Calculated properties

According to r2SCAN+U, Mg2Mn3O8 (No. 186) has a maximum local magnetic moment of 2.61 Bohr magnetons, a saturation magnetization of 0.79 T and a magnetic energy difference ΔE = E_other − EFM (lowest-energy other order) of 1 meV per magnetic atom.